Calculated properties

the reaction SiH2Br2* → SiHBr2* + H* on Si/Ti-terminated C54-TiSi2(131) (axes a < b < c)
functional: RPBE//rev-vdW-DF2
remark: not checked against measurements; an adsorbate has partly split
reaction energy (each species adsorbed separately): -0.48 eV

diamond cubic Si (Fd-3m), Ge on Si's site next to interstitial H, charge 0, spin 1/2, about C3v symmetry, nucleus: Ge with 1 H at 1.71 Å and 3 Si at 2.36 Å, part of the defect and with the most spin
functional: r2SCAN on HSE06 geometries
remark: this charge is never the stable one; probably depends on the cell's size; the isotropic part lacks core polarization
isotropic ⁷³Ge hyperfine coupling a: -32.0 MHz
axial ⁷³Ge hyperfine coupling b (A∥ = a + 2b): -10.3 MHz